Formula & System & Theory & Remark & XPS chemical shift ΔE$_b$ of the In 3d level relative to its mean in the defect-free film [eV] \\
\hline
amorphous InGaZnO4 (cooled at 270 K/ps) & In atom (with a share of the trapped electrons; neighbours O at 2.09, 2.10 and 2.15 Å; nearest metal In at 2.68 Å; 1.49 Å from the defect) at an O vacancy (charge 0; the missing O was bonded to 3 In and 1 Ga; nearest metals In at 1.5 Å, In at 2.1 Å, In at 2.4 Å, Ga at 2.8 Å and In at 3.7 Å) & HSE06 ΔSCF on r²SCAN geometries & not checked against measurements; a learned potential made the glass & 0.26 \\